Calculated properties

At the r2SCAN level, Zr4ZnSn [P4/mcc] shows a shear modulus of 50.2 GPa, a modulus of elasticity of 130 GPa, a lateral contraction ratio ν of 0.30, a mass per unit volume of 7.05 g cm⁻³, a bulk modulus of 107 GPa and an elastic anisotropy (universal index) of 0.73.
At the r2SCAN level, ordered K0.5Li0.5NH2SO3 [P21] shows a shear modulus of 13.7 GPa, a modulus of elasticity of 34.8 GPa, a lateral contraction ratio ν of 0.27, a mass per unit volume of 2.12 g cm⁻³, a bulk modulus of 24.5 GPa and an elastic anisotropy (universal index) of 0.12.